Simulation summary

With r²SCAN+rVV10 shifted to the HSE06 gap, we obtain for CoC6O2N6H8 (C2/m) a refractive index at long wavelengths of 1.63, an electronic permittivity of 2.67, a refractive index at 589 nm of 1.65, a birefringence at long wavelengths of 0.366, a birefringence at 589 nm of 0.386 and a Abbe number of 50.

With r²SCAN+rVV10 shifted to the HSE06 gap, we obtain for GdSbTe3 (R3m) a refractive index at long wavelengths of 4.04, an electronic permittivity of 16.3, a refractive index at 589 nm of 4.53, a birefringence at long wavelengths of 0.279, a birefringence at 589 nm of 0.037 and an onset of direct absorption at 1 per μm of 1.11 eV.

With r²SCAN+rVV10 shifted to the HSE06 gap, we obtain for RbAuGeS3 (C2/m) a refractive index at long wavelengths of 2.20, an electronic permittivity of 4.84, a refractive index at 589 nm of 2.31, a birefringence at long wavelengths of 0.222, a birefringence at 589 nm of 0.254 and an onset of direct absorption at 1 per μm of 2.85 eV.

With r²SCAN+rVV10 shifted to the HSE06 gap, we obtain for Na3LuCl6 (R-3) a refractive index at long wavelengths of 1.65, an electronic permittivity of 2.73, a refractive index at 589 nm of 1.68, a birefringence at long wavelengths of 0.010, a birefringence at 589 nm of 0.011 and a Abbe number of 44.

Calculations on olivine-type LiInSiO4 with r²SCAN shifted to the HSE06 gap yield a refractive index at long wavelengths of 1.72, an electronic permittivity of 2.97, a refractive index at 589 nm of 1.74, a birefringence at long wavelengths of 0.016, a birefringence at 589 nm of 0.017 and a Abbe number of 56.

With r²SCAN shifted to the HSE06 gap, we obtain for Nd7VO4Se8 (Pbam) a refractive index at long wavelengths of 2.39, an electronic permittivity of 5.70, a refractive index at 589 nm of 2.49, a birefringence at long wavelengths of 0.152, a birefringence at 589 nm of 0.187 and an onset of direct absorption at 1 per μm of 3.31 eV.

Calculations on Cr2(SO4)3 (chromic sulfate) (P21/c) with r²SCAN+U shifted to the HSE06 gap yield a refractive index at long wavelengths of 1.75, an electronic permittivity of 3.06, a refractive index at 589 nm of 1.78, a birefringence at long wavelengths of 0.010, a birefringence at 589 nm of 0.012 and a Abbe number of 38.

With r²SCAN+U shifted to the HSE06 gap, we obtain for MnAs2O6 (P-31m) a refractive index at long wavelengths of 1.90, an electronic permittivity of 3.62, a refractive index at 589 nm of 1.93, a birefringence at long wavelengths of 0.062, a birefringence at 589 nm of 0.064 and a Abbe number of 44.